With BEEF-vdW, we obtain for tetragonal Sc4AsSe4 (I4/m) (remark: doubtful: it includes the strain energy of another functional's geometry) an E_form of -1.55 eV/atom.
Calculations on BaCaZn2Ge2 (P-3m1) with PET-OMAD-S (machine-learned potential) yield an E_form of -0.53 eV/atom.
Calculations on orthorhombic Zr3Hf7 (Immm) with r²SCAN yield an E_form of 0.05 eV/atom.
With SevenNet-0 (machine-learned potential), we obtain for orthorhombic Mn6GeGa (Amm2) (remark: doubtful) an E_form of -0.04 eV/atom.
Calculations on monoclinic Sb2OSTe (C2/m) with rev-vdW-DF2 yield an E_form of -0.63 eV/atom.
With HSE06, we obtain for tetragonal PdRuLaSi2 (I-4m2) (remark: doubtful: it includes the strain energy of another functional's geometry) an E_form of -1.02 eV/atom.
Calculations on hexagonal Co9Ir2Ru (P-6m2) with HSE06 (remark: doubtful: it includes the strain energy of another functional's geometry) yield an E_form of 0.02 eV/atom.
With MS0, we obtain for monoclinic Al4CdAsP3S (Pm) (remark: doubtful: it includes the strain energy of another functional's geometry) an E_form of -0.75 eV/atom.
With r²SCAN, we obtain for triclinic Sb4O7 (P-1) an E_form of -1.48 eV/atom.
With HSE06, we obtain for monoclinic Lu4S5O3 (Cm) an E_form of -2.23 eV/atom.
With LDA, we obtain for orthorhombic Pd2NiCoZr2Ge3 (Amm2) (remark: doubtful: it includes the strain energy of another functional's geometry) an E_form of -0.64 eV/atom.
Calculations on monoclinic Mo3Zr2Ge4 (P21/c) with vdW-DF2 (remark: doubtful: it includes the strain energy of another functional's geometry) yield an E_form of -0.10 eV/atom.
With r²SCAN, we obtain for tetragonal Ga2Pd7Sc (I4/mmm) an E_form of -0.70 eV/atom.
With PBEsol, we obtain for rhombohedral MoCr3Nb2 (R-3m) an E_form of 0.03 eV/atom.
With rVV10, we obtain for a freestanding sheet of trigonal AlGaSeS (P-3m1) (1 layer) an E_form of -0.68 eV/atom.
With PBEsol, we obtain for rhombohedral TiZr3Lu4O14 (R-3m) an E_form of -3.45 eV/atom.
Calculations on monoclinic Ni4RuCo5Rh2 (Cm) with PBEsol (remark: doubtful: it relaxed to a cell whose proportions differ from the given one's by over 8%) yield an E_form of 0.07 eV/atom.
With PET-MAD-S 1.6 (machine-learned potential), we obtain for monoclinic In2Zn4AsPN8 (Pm) an E_form of -0.32 eV/atom.
With PBEsol, we obtain for monoclinic CoRu5Nb3Ta (Cm) an E_form of -0.23 eV/atom.
Calculations on orthorhombic GaAl3Pd10Mg2 (Amm2) with PBEsol yield an E_form of -0.75 eV/atom.
Calculations on hexagonal In3NiMg3Ge2 (P-62m) with HSE06 (remark: doubtful: it includes the strain energy of another functional's geometry) yield an E_form of -0.14 eV/atom.
With r2SCAN+SOC, we obtain for AuCu2Zn (Pmm2) an E_form of -0.10 eV/atom.
Calculations on cubic SnNi4GeS8 (F-43m) with HSE06 yield an E_form of -0.22 eV/atom.
With HSE06, we obtain for hexagonal AlPdLu (P-62m) (remark: doubtful: it includes the strain energy of another functional's geometry) an E_form of -0.99 eV/atom.